Computed values

* HZO (Pc), Ti–N complex (Ti_Hf–N_O), C1-symmetry defect of charge +3 at a 3-fold coordinated oxygen site, polar orthorhombic structure with alternating (001) layers of hafnium and zirconium: PBEsol at r2SCAN's lattice average distance between the defect N atom and 2 neighboring O atoms 1.436 Å
* a shorted capacitor of polar (Pca21) ZrO2 (001) between W(110) electrodes, 8 cation planes thick, bcc W strained to fit the film, abrupt single-domain model, polarization counted from cubic fluorite, with 1/2 O removed and 1/2 N added for each outermost cation at its top interface, polarized away from the top interface: RPBE on r2SCAN+rVV10 geometries (remark: the same calculation in HSE06 missed its lab check) electron SBH at the interface on the tail side of the polarization vector 1.27 eV, electron Schottky barrier height with polarization pointing toward the interface 1.69 eV, p-type SBH (polarization away from the interface) 2.68 eV, p-type SBH (polarization into the interface) 2.26 eV